Computed values

Formula  Space group  Case  Functional  Remark  Result
RbNiSe2  I-4m2  -  hybrid DFT (HSE06)  -  elastic constant C13 14.95 GPa; elastic constant C33 37.19 GPa; elastic constant C44 14.32 GPa; Poisson's ratio (Hill average) 0.257; longitudinal speed of sound in a polycrystal 3.455 km/s; transverse speed of sound in a polycrystal 1.977 km/s
ZrTiPt  Imma  -  OFR2  doubtful: it includes the strain energy of another functional's geometry  formation energy -0.80 eV/atom
BaSr2CaO4  Cmmm  -2.4% biaxial strain in the (001) plane  B3LYP  -  calculated band gap 4.61 eV
MgIn2SnO6  R3  -0.5% strain applied along the [1-100] axis  DFT (PBEsol)  -  calculated band gap 1.80 eV
ordered Sn1.5Si1.5N4  R-3m  -  DFT (PBEsol)  -  volume 10.6 Å³/atom
IrN2  P21/c  -1.2% uniaxial strain along [010]  hybrid DFT (HSE06)  without LO-TO splitting  highest zone-center phonon 984 cm-1
Zr2PtS6  P-3m1  +2% strain applied along the [1-100] axis  HSE06+D3  -  volume 21.8 Å³/atom
Zr3WSi2  Fmm2  -  DFT (PBEsol)  -  resistivity at 300 K 35.0 μΩ cm